antiperovskite Mn3ZnN
functional: r2SCAN
plasma frequency: 1.95 eV
rms Fermi velocity: 2.18 ×10⁵ m/s
resistivity times mean free path: 29.9 ×10⁻¹⁶ Ω m²

tetragonal Ba4Zn3 (I4/mmm)
functional: r2SCAN+rVV10
plasma frequency: 2.71 eV
rms Fermi velocity: 4.16 ×10⁵ m/s
resistivity times mean free path: 29.2 ×10⁻¹⁶ Ω m²
lowest plasma frequency: 1.91 eV
highest plasma frequency: 3.04 eV
resistivity times mean free path along best axis: 23.2 ×10⁻¹⁶ Ω m²

rhombohedral CaZrSb2 (R3m)
functional: r2SCAN+rVV10
plasma frequency: 2.80 eV
rms Fermi velocity: 5.82 ×10⁵ m/s
resistivity times mean free path: 37.7 ×10⁻¹⁶ Ω m²
lowest plasma frequency: 2.63 eV
highest plasma frequency: 2.88 eV
resistivity times mean free path along best axis: 35.1 ×10⁻¹⁶ Ω m²

SrRh3As2 (C2/m)
functional: r2SCAN
plasma frequency: 2.32 eV
rms Fermi velocity: 2.85 ×10⁵ m/s
resistivity times mean free path: 28.4 ×10⁻¹⁶ Ω m²
lowest plasma frequency: 1.38 eV
highest plasma frequency: 3.06 eV
resistivity times mean free path along best axis: 16.3 ×10⁻¹⁶ Ω m²